Computed values

* gas-phase reaction WCl5 + Si(OSiH3)3 → WCl4 + SiCl(OSiH3)3, second reactant: a molecular model of an E′ centre, which is a threefold Si with an unpaired electron; surface modeled: silica: ωB97X-D3(BJ) molar reaction entropy Δ_rS at T = 298 K and p = 1 bar -8.5 J/(mol K), ΔZPE_rxn 3.0 kJ mol⁻¹
* vapor-phase ligand metathesis of HfHCl3 with BH3 giving HfH2Cl2 and BH2Cl: ωB97X-D3(BJ) molar reaction entropy Δ_rS at T = 298 K and p = 1 bar 18.9 J/(mol K), ΔZPE_rxn -1.2 kJ mol⁻¹
* gas-phase reaction Al(Me-amd)3 + H2O → Al(OH)(Me-amd)2 + HMe-amd, Me-amd: N,N'-dimethylacetamidinato: PBE0-D3(BJ) (remark: not checked against measurements) ΔS of reaction at T = 298 K and p = 1 bar 53 J/(mol K)
* the gas-phase protolysis SiH2I2 + PH3 → PH2SiH2I + HI: ωB97X-D3(BJ) molar reaction entropy Δ_rS at T = 298 K and p = 1 bar 2.1 J/(mol K), ΔZPE_rxn -4.2 kJ mol⁻¹
* abstraction Ti(CH3)Cl3(g) + OH(g) → Ti(CH2)Cl3(g) + H2O(g): ωB97X-D3(BJ) molar reaction entropy Δ_rS at T = 298 K and p = 1 bar 31.9 J/(mol K), ΔZPE_rxn -0.7 kJ mol⁻¹
* vapor-phase ligand metathesis of RhHCl2 with BH3 giving RhH2Cl and BH2Cl: ωB97X-D3(BJ) molar reaction entropy Δ_rS at T = 298 K and p = 1 bar -0.1 J/(mol K), ΔZPE_rxn 5.4 kJ mol⁻¹
* gas-phase abstraction Ru(Me-amd)2(CO)2 + CH3 → Ru(CH3NC(CH2)NCH3)(Me-amd)(CO)2 + CH4, Me-amd: N,N'-dimethylacetamidinate: ωB97X-D3(BJ) molar reaction entropy Δ_rS at T = 298 K and p = 1 bar -10.0 J/(mol K), ΔZPE_rxn 4.3 kJ mol⁻¹
* the gas-phase reaction Ru(acac)2(CO) + C6H5OH → RuH(OC6H5)(acac)2(CO), second reactant: a molecular model of a phenolic hydroxyl; surface modeled: an oxidised carbon mask, or a resist; acac: acetylacetonate: ωB97X-D3(BJ) (remark: a species has a lower, rearranged form; the path may end in a higher isomer of the product; a species is a high-lying triplet, not what would really form) molar reaction entropy Δ_rS at T = 298 K and p = 1 bar -149.0 J/(mol K), ΔZPE_rxn -11.8 kJ mol⁻¹
* vapor-phase ligand metathesis of RuCl4 with AlH(CH3)2 giving RuHCl3 and Al(CH3)2Cl: ωB97X-D3(BJ) (remark: a ground state's spin is unsure) molar reaction entropy Δ_rS at T = 298 K and p = 1 bar 9.5 J/(mol K), ΔZPE_rxn 6.1 kJ mol⁻¹
* gas-phase oxidative addition Rh(MeCp) + GeH4 → RhH(GeH3)(MeCp): ωB97X-D3(BJ) (remark: a species has a lower, rearranged form; a species has a lower isomer) molar reaction entropy Δ_rS at T = 298 K and p = 1 bar -154.9 J/(mol K), ΔZPE_rxn 7.8 kJ mol⁻¹
* the gas-phase oxidative addition TaHCp2 + HF → TaH2Cp2F: ωB97X-D3(BJ) molar reaction entropy Δ_rS at T = 298 K and p = 1 bar -159.2 J/(mol K), ΔZPE_rxn 10.6 kJ mol⁻¹
* gas-phase ligand exchange Al(CH3CH(CH3)O)(CH3)2 + Ga(CH3)3 → Al(CH3)3 + Ga(CH3CH(CH3)O)(CH3)2: ωB97X-D3(BJ) molar reaction entropy Δ_rS at T = 298 K and p = 1 bar -8.7 J/(mol K), ΔZPE_rxn -1.1 kJ mol⁻¹
* gas-phase reaction ZrH4 + NH3 → ZrH3(NH2) + H2: PBE0-D3(BJ) (remark: not checked against measurements) ΔS of reaction at T = 298 K and p = 1 bar 2 J/(mol K)
* gas-phase reaction W(NH2)3Cl2 + NH3 → W(NH2)4Cl + HCl: ωB97X-D3(BJ) molar reaction entropy Δ_rS at T = 298 K and p = 1 bar -0.6 J/(mol K), ΔZPE_rxn -10.3 kJ mol⁻¹
* gas-phase reaction NbBr5 + H2O2 → Nb(OOH)Br4 + HBr: ωB97X-D3(BJ) molar reaction entropy Δ_rS at T = 298 K and p = 1 bar -16.1 J/(mol K), ΔZPE_rxn -7.4 kJ mol⁻¹
* gas-phase protolysis YCp3 + N2H4 → Y(NH2NH)Cp2 + CpH: ωB97X-D3(BJ) molar reaction entropy Δ_rS at T = 298 K and p = 1 bar 43.7 J/(mol K), ΔZPE_rxn -8.2 kJ mol⁻¹